Calculated properties

rVV10 predicts that TiCrO₂Cl₂ (Pmm2) has a net magnetic moment of 0.67 μB per atom.
SevenNet-l3i5 (machine-learned potential) predicts that MnCoPd3Pt3 (Pmm2) has a formation energy of -0.17 eV per atom.
PBE gives Ga₂AlAs₃ (P3m1) a density of 4.570 g/cm³, a mean distance to the nearest neighbour of 2.484 Å, a lattice constant a of 4.051 Å, a lattice constant c of 20.01 Å and a mean distance from the As site to its 4 nearest neighbours of 2.487 Å.
PBE gives TiO₂ (P3₂21) a theoretical smallest direct gap of 3.398 eV. Measurements on TiO2 (anatase, I41/amd) find a smallest direct gap of 3.5 eV.
LDA predicts that Ge₅Si₃ (P3m1) has a theoretical smallest direct gap of 0.271 eV.
r²SCAN predicts that TaNbN2 (P-6m2) has a volume of 10.8 Å³ per atom.
LDA gives Mn₃S₂Se (I4̄m2) (-2.4% (001) biaxial strain) (remark: not the ground state) a net magnetic moment of 2.48 μB per atom.
HSE06@PBE predicts that SiPBr (Ima2) (+3% uniaxial strain along [001]) has a theoretical smallest direct gap of 1.901 eV.